First-principles data

β-lead monoxide by PBEsol -> energy of formation -1.10 eV/atom; vs expt.: formation enthalpy = -1.126 eV/atom (massicot, 298 K)
ordered Ta₁.₅Nb₁.₅Te₄ (space group P-6) by r2SCAN+rVV10 -> spin polarisation of the current, negative for the minority spin 0.0 %, root-mean-square Fermi velocity 2.58 10⁵ m/s, lowest plasma frequency of any direction 0.57 eV, resistivity times mean free path 43.6 10⁻¹⁶ Ω m², resistivity times mean free path, along the best axis 16.0 10⁻¹⁶ Ω m², resistivity times mean free path, along the worst axis 317.0 10⁻¹⁶ Ω m²
rock-salt yttrium monotelluride (space group Fm-3m) by r2SCAN+rVV10 -> net moment 0.00 μB/atom
Fr2NaSbI6 (space group I4/m) by r2SCAN+rVV10 -> net moment 0.00 μB/atom
ordered LiHg₀.₅Cd₀.₅ (space group Fm-3m) by anisotropic Eliashberg theory in PBEsol -> superconducting temperature by anisotropic Eliashberg theory 0.8 K
BAsO3 (space group Cc) by r2SCAN (remark: without LO-TO splitting) -> top optical phonon 1346 cm-1
shannonite dilead oxycarbonate by r2SCAN+rVV10 -> calculated band gap 3.79 eV
Na₂Ca₃AgAs₃ (sodium calcium silver arsenide) (space group Amm2) by a calculation of effective masses (r2SCAN on HSE06's structure, without spin-orbit coupling) -> hole mass in the lightest direction 0.16 mₑ, hole mass in the heaviest direction 2.12 mₑ, holes' distance to the next band at their edge 0.39 eV, electrons' least distance to the next band, among the states near their edge 0.32 eV, holes' least distance to the next band, among the states near their edge 0.30 eV, mean mass of the heavier carrier in r2SCAN 0.39 mₑ
CaCdPb (space group P-62m) by PET-OMAD, quasi-harmonic to first order (on a structure that the potential relaxed and DFT didn't) -> mean linear thermal expansion at 300 K by a learned potential 17.1 10⁻⁶/K, mean Grüneisen parameter at 300 K by a learned potential 1.34, thermal expansion along a at 300 K by a learned potential 15.4 10⁻⁶/K, thermal expansion along b at 300 K by a learned potential 15.4 10⁻⁶/K, thermal expansion along c at 300 K by a learned potential 20.4 10⁻⁶/K
Cu₃Se₈ (copper selenide) (space group R-3) by r2SCAN, from the optical spectrum -> plasma energy of the free electrons 3.57 eV
NaLi₂TaS₄ (sodium lithium tantalum sulfide) (space group I-42m) by r2SCAN (remark: without LO-TO splitting) -> top optical phonon 438 cm-1
SrMgSi (strontium magnesium silicide) (space group P4/nmm) by r2SCAN -> net moment 0.00 μB/atom
anti-Ruddlesden-Popper Sr₄P₂O by r2SCAN+rVV10 -> lowest optical vibration at Γ 60 cm⁻¹, highest vibration at Γ, with the longitudinal shift 428 cm⁻¹, mean frequency of the polar vibrations 83 cm⁻¹
CuS (space group R3m) by PBEsol -> density 4.88 g/cm³, states at Fermi level 0.29 per eV per atom; vs expt.: CuS (covellite, P63/mmc): density = 4.7 g/cm³ (specific gravity of mineral)
V-Re-Ga compound V₆ReGa (space group Pm-3) by phonons alone in r2SCAN, at 300 K -> mean free path of electrons at 300 K 3.0 nm
filled skutterudite CeOs₄P₁₂ by r2SCAN -> largest atomic moment 0.49 μB, magnetisation 0.00 T, lead of parallel spins over the best other order -11 meV per magnetic atom
Sr₂PbO₃ (strontium lead oxide) (space group C2) by HSE06 -> calculated least direct gap 3.41 eV
BaSbF₅ (space group Pbcm) by r2SCAN -> net moment 0.00 μB/atom
chalcopyrite zinc silicon arsenide (space group I-42d) by at 0 K, r2SCAN -> largest clamped Pockels coefficient r 2.94 pm/V, largest clamped n³r 107.5 pm/V, clamped n³r over the permittivity along the field in the best direction 8.50 pm/V
SrNiCuAs2 (space group I-4m2) by r2SCAN -> phonon-limited resistivity at 300 K along the best direction in r2SCAN 32.80 μΩ cm, ratio of the highest to the lowest resistivity by direction in r2SCAN 1.2, phonon-limited resistivity at 77 K by Ziman's formula in r2SCAN 7.11 μΩ cm, rise of the phonon-limited resistivity with temperature at 300 K in r2SCAN 0.347 % per K, Drude lifetime of the electrons at 300 K in r2SCAN 7.1 fs, plasma energy in r2SCAN 4.44 eV
Os2Ge3 (space group Pbcn) by r2SCAN+rVV10 -> net moment 0.00 μB/atom
Rh-Pt-Be compound RhPtBe₂ (space group Fm-3m) by r2SCAN -> calculated band gap 0.00 eV
LuRh₂ Laves phase by anisotropic Eliashberg theory in r2SCAN -> superconducting temperature by anisotropic Eliashberg theory in r2SCAN 0.0 K; vs expt.: superconducting temperature = 1.27 K (C15)
SnC₂SbH₇ (space group R3m) by r2SCAN+rVV10 -> energy of formation -0.13 eV/atom